First-principles data

## bare C54-TiSi2(001), reaction C2H5O* → C2H4 + OH* at a full inhibitor layer of ethanol (bound by EtOH → C2H5O* + H*; 5.1 per nm²), 1.57 nm² cell
transition-state theory on optB88-vdW//r2SCAN+rVV10 results
remark: r2SCAN+rVV10 missed its lab check on layers' densities and losses; a lower path may exist; the loss may only thin the layer; the slab has a lower form
log10(r_net / s⁻¹) per site at 150 °C, competing reactions neglected: -4.4
log10(r_net / s⁻¹) per site at 250 °C, competing reactions neglected: -1.1
log10(r_net / s⁻¹) per site at 350 °C, competing reactions neglected: 1.1
log10(r_net / s⁻¹) per site at 450 °C, competing reactions neglected: 2.8

## TiN(111), with a full layer of O in the places of the next N, and H on one O in three, reaction O-H* + WCl5 → O-WCl4* + HCl, 0.93 nm² cell, gas at 10 Pa
transition-state theory on r2SCAN+rVV10 results
remark: this method missed its lab check on sticking probabilities; a lower path may exist; crowded by its periodic images; includes a surface proton's move; other bonds change too; the adsorbed molecule is an ion
log10(r_net / s⁻¹) per site at 150 °C, competing reactions neglected: 0.8
log10(r_net / s⁻¹) per site at 250 °C, competing reactions neglected: 3.1
log10(r_net / s⁻¹) per site at 350 °C, competing reactions neglected: 3.1
log10(r_net / s⁻¹) per site at 450 °C, competing reactions neglected: 2.6

## alpha-cristobalite SiO2(101) with 4.9 surface Si-H sites/nm², reaction Si-H* + Ru(PhEt)(Et-chd) → Si-Ru(Et-chd)(PhEt·H)* (Ru(PhEt)(Et-chd) = (1-ethyl-1,4-cyclohexadiene)(ethylbenzene)ruthenium), cell footprint 1.63 nm², gas pressure set to 10 Pa
transition-state theory on rev-vdW-DF2//r2SCAN+rVV10 results
remark: this method missed its lab check on sticking probabilities; a lower path may exist; the path runs on past a lower product; the product can fall back, so it assumes a further step that takes 1 s; with estimated vibrations
log10(r_net / s⁻¹) per site at 150 °C, competing reactions neglected: -21.5
log10(r_net / s⁻¹) per site at 250 °C, competing reactions neglected: -20.0
log10(r_net / s⁻¹) per site at 350 °C, competing reactions neglected: -18.9
log10(r_net / s⁻¹) per site at 450 °C, competing reactions neglected: -18.2

## rutile SnO2(110) bearing 4.7 on-top (terminal) OH and 4.7 bridging OH per square nanometre, reaction O-H* + HfCl4 → O-HfCl3* + HCl at a full inhibitor layer of (dimethylamino)trimethylsilane (bound by SiMe3(NMe2) + H* → SiC3H9* + C2H7N; 2.3 per nm²), cell footprint 1.29 nm², gas pressure set to 10 Pa
transition-state theory on r2SCAN+rVV10 results
remark: not checked against measurements; from a constrained structure, not a true saddle; sensitive to the slab's thickness; with estimated vibrations
log10(r_net / s⁻¹) per site at 150 °C, competing reactions neglected: -16.1
log10(r_net / s⁻¹) per site at 250 °C, competing reactions neglected: -13.3
log10(r_net / s⁻¹) per site at 350 °C, competing reactions neglected: -11.3

## amorphous WO3 with 4.1 OH per nm² (a model of tungsten's native oxide), carrying the product of MoF6 → MoF5* + F*, reaction MoF5* + H2 → MoHF4* + HF, cell footprint 1.46 nm², gas pressure set to 10 Pa
transition-state theory on HSE06-D3(BJ)//r2SCAN+rVV10 results
remark: not checked against measurements; a higher saddle may lie on the way; an unconfirmed saddle; one patch of a glass that a learned potential made; the precursor's own reaction is doubtful
log10(r_net / s⁻¹) per site at 150 °C, competing reactions neglected: -15.8
log10(r_net / s⁻¹) per site at 250 °C, competing reactions neglected: -12.4
log10(r_net / s⁻¹) per site at 350 °C, competing reactions neglected: -10.0
log10(r_net / s⁻¹) per site at 450 °C, competing reactions neglected: -8.3

## amorphous HfO2 carrying chemisorbed O-Ru(C6H6)(chd·H)* (from Ru(C6H6)(chd) + O-H*, H added to chd), 6.7 OH per nm², reaction Ru(C6H6)(chd·H)* + H2 → RuH(C6H6)(chd·H)* + H* (with that H on an atom that held the fragment), cell footprint 1.19 nm², gas pressure set to 10 Pa
transition-state theory on HSE06-D3(BJ)//r2SCAN+rVV10 results
remark: not checked against measurements; a barrierless path may exist; a lower path may exist; one patch of a glass that a learned potential made; the product can fall back, so it assumes a further step that takes 1 s; with estimated vibrations
log10(r_net / s⁻¹) per site at 150 °C, competing reactions neglected: -16.5
log10(r_net / s⁻¹) per site at 250 °C, competing reactions neglected: -13.9
log10(r_net / s⁻¹) per site at 350 °C, competing reactions neglected: -13.4
log10(r_net / s⁻¹) per site at 450 °C, competing reactions neglected: -13.1

## (OH + H)/Si(100)-(2×1) (1 OH and 1 H per dimer, all OH on the same side of the row), reaction O-[C3H9Si]* + HfCl4 → O-HfCl3* + [C3H9Si]Cl at a full inhibitor layer of (dimethylamino)trimethylsilane (bound by SiMe3(NMe2) + H* → SiC3H9* + C2H7N; 3.4 per nm²), cell footprint 1.18 nm², gas pressure set to 10 Pa
transition-state theory on rev-vdW-DF2//r2SCAN+rVV10 results
remark: not checked against measurements; from a constrained structure, not a true saddle; the final products' energy is unknown; with estimated vibrations
log10(r_net / s⁻¹) per site at 150 °C, competing reactions neglected: -39.2
log10(r_net / s⁻¹) per site at 250 °C, competing reactions neglected: -31.9
log10(r_net / s⁻¹) per site at 350 °C, competing reactions neglected: -27.0

## clean Ru(0001), reaction HfCp(NMe2)3 → C11H22HfN3* + H* (by C-H scission; HfCp(NMe2)3 = (cyclopentadienyl)tris(dimethylamido)hafnium) at a full inhibitor layer of 1-octanethiol (bound by OctSH → C8H17S* + ½ H2; 5.7 per nm²), less one molecule per cell,, cell footprint 1.57 nm², gas pressure set to 10 Pa
transition-state theory on optB88-vdW//r2SCAN+rVV10 results
remark: not checked against measurements; from a constrained structure, not a true saddle; the final products' energy is unknown; the inhibitors move aside, over an unknown barrier; the reference layer relaxed to a lower form; with estimated vibrations
log10(r_net / s⁻¹) per site at 150 °C, competing reactions neglected: -45.6
log10(r_net / s⁻¹) per site at 250 °C, competing reactions neglected: -38.2
log10(r_net / s⁻¹) per site at 350 °C, competing reactions neglected: -33.2

## a-Al2O3 (F coverage: 7.2 nm⁻²), reaction F* + HfCl4 → Cl* + HfFCl3, cell footprint 1.11 nm², gas pressure set to 10 Pa
transition-state theory on HSE06-D3(BJ)//r2SCAN+rVV10 results
remark: r2SCAN+rVV10 missed its lab check on sticking probabilities; a higher saddle may lie on the way; a lower path may exist; includes a rearrangement of the surface; one patch of a glass that a learned potential made; other bonds change too; the product can fall back, so it assumes a further step that takes 1 s; the saddle may be that of another motion; the slab has a lower form
log10(r_net / s⁻¹) per site at 150 °C, competing reactions neglected: 0.8
log10(r_net / s⁻¹) per site at 450 °C, competing reactions neglected: 3.9

## clean W(110), reaction AlEt3 → AlEt2* + Et* (AlEt3 = triethylaluminium) at a full inhibitor layer of aniline (bound by aniline → C6H6N* + ½ H2; 2.7 per nm²), cell footprint 1.48 nm², gas pressure set to 10 Pa
transition-state theory on r2SCAN+rVV10 results
remark: not checked against measurements; an unconfirmed saddle; the product can fall back, so it assumes a further step that takes 1 s; with estimated vibrations
log10(r_net / s⁻¹) per site at 150 °C, competing reactions neglected: -18.2
log10(r_net / s⁻¹) per site at 250 °C, competing reactions neglected: -16.7
log10(r_net / s⁻¹) per site at 350 °C, competing reactions neglected: -16.5

## distorted bare cubic TaN(100) surface, reaction HfCl4 → HfCl3* + Cl* at a full inhibitor layer of acetic acid (bound by AcOH → C2H3O2* + ½ H2; 5.2 per nm²), cell footprint 1.54 nm², gas pressure set to 10 Pa
transition-state theory on r2SCAN+rVV10 results
remark: not checked against measurements; its electronic state is in doubt; the ideal slab's distortion is peculiar to this cell; the product can fall back, so it assumes a further step that takes 1 s; with estimated vibrations
log10(r_net / s⁻¹) per site at 150 °C, competing reactions neglected: -28.2
log10(r_net / s⁻¹) per site at 250 °C, competing reactions neglected: -25.5
log10(r_net / s⁻¹) per site at 350 °C, competing reactions neglected: -23.6

## 2×1-reconstructed Ge(100) with both atoms of each dimer terminated by one H apiece, reaction Ge-H* + RuO4 → Ge-(RuO4·H)*, cell footprint 1.28 nm², gas pressure set to 10 Pa
transition-state theory on HSE06-D3(BJ)//r2SCAN+rVV10 results
remark: r2SCAN+rVV10 missed its lab check on sticking probabilities; a lower path may exist; an electron probably moves on adsorption; its electronic state is in doubt; the path was followed in a higher electronic state
log10(r_net / s⁻¹) per site at 150 °C, competing reactions neglected: 4.3
log10(r_net / s⁻¹) per site at 250 °C, competing reactions neglected: 4.2
log10(r_net / s⁻¹) per site at 350 °C, competing reactions neglected: 4.1
log10(r_net / s⁻¹) per site at 450 °C, competing reactions neglected: 3.9

## amorphous Ta2O5 surface of 4.7 OH/nm² carrying the O-MoO2Br* product of the MoO2Br2 step O-H* + MoO2Br2 → O-MoO2Br* + HBr, reaction MoO2Br* + H2 → MoHO2* + HBr, cell footprint 1.27 nm², gas pressure set to 10 Pa
transition-state theory on r2SCAN+rVV10 results
remark: not checked against measurements; one patch of a glass that a learned potential made; the adsorbed and transition states count from slightly different forms of the surface; the precursor's own reaction is doubtful; the slab has a lower form
log10(r_net / s⁻¹) per site at 150 °C, competing reactions neglected: -14.7
log10(r_net / s⁻¹) per site at 250 °C, competing reactions neglected: -11.4
log10(r_net / s⁻¹) per site at 350 °C, competing reactions neglected: -9.2
log10(r_net / s⁻¹) per site at 450 °C, competing reactions neglected: -7.6

## GaN(0001) slab in which three of every four top gallium atoms carry OH and the fourth carries H2O, reaction O-H* + MoCl5 → O-MoCl4* + HCl, cell footprint 1.05 nm², gas pressure set to 10 Pa
transition-state theory on rev-vdW-DF2//r2SCAN+rVV10 results
remark: this method missed its lab check on sticking probabilities; a higher saddle may lie on the way; a lower, reacted state exists; includes a surface proton's move; other bonds change too; the polar slab has an unscreened field; the slab has a lower form
log10(r_net / s⁻¹) per site at 150 °C, competing reactions neglected: -0.8
log10(r_net / s⁻¹) per site at 250 °C, competing reactions neglected: 1.6
log10(r_net / s⁻¹) per site at 350 °C, competing reactions neglected: 1.2
log10(r_net / s⁻¹) per site at 450 °C, competing reactions neglected: 0.6

## clean Cu(111), reaction Ru(EtCp)(dmpd) → Ru(dmpd)* + EtCp* (Ru(EtCp)(dmpd) = (2,4-dimethylpentadienyl)(ethylcyclopentadienyl)ruthenium) at a full inhibitor layer of butanethiol (bound by BuSH → C4H9S* + ½ H2; 6.1 per nm²), less one molecule per cell,, cell footprint 1.48 nm², gas pressure set to 10 Pa
transition-state theory on optB88-vdW//r2SCAN+rVV10 results
remark: not checked against measurements; a surface atom is drawn up, over an unknown barrier; from a constrained structure, not a true saddle; its electronic state is in doubt; the final products' energy is unknown; with estimated vibrations
log10(r_net / s⁻¹) per site at 150 °C, competing reactions neglected: -40.1
log10(r_net / s⁻¹) per site at 250 °C, competing reactions neglected: -32.7
log10(r_net / s⁻¹) per site at 350 °C, competing reactions neglected: -27.6

## hydroxylated monoclinic ZrO2(-111), with 4.5 bridging OH per nm², reaction Zr(NMe2)4 → Zr(NMe2)3* + NMe2* (Zr(NMe2)4 = tetrakis(dimethylamido)zirconium) at a full inhibitor layer of acetylacetone (enol) (bound by Hacac + OH* → C5H7O2* + H2O; 3.0 per nm²), 1.33 nm² cell, gas at 10 Pa
transition-state theory on optB88-vdW//r2SCAN+rVV10 results
remark: not checked against measurements; from a constrained structure, not a true saddle; the final products' energy is unknown; with estimated vibrations
log10(r_net / s⁻¹) per site at 150 °C, competing reactions neglected: -46.9
log10(r_net / s⁻¹) per site at 250 °C, competing reactions neglected: -39.5
log10(r_net / s⁻¹) per site at 350 °C, competing reactions neglected: -34.5